DFT results

PbCrOsO6 [P312]; r²SCAN; mean net atomic charge of Pb from Bader analysis: 1.61 e; mean net atomic charge of Cr from Bader analysis: 1.97 e; mean net atomic charge of Os from Bader analysis: 2.62 e; mean net atomic charge of O from Bader analysis: -1.03 e
MnCoRh2 [P4/mmm]; r²SCAN; mean net atomic charge of Mn from Bader analysis: 0.82 e; mean net atomic charge of Co from Bader analysis: 0.42 e; mean net atomic charge of Rh from Bader analysis: -0.62 e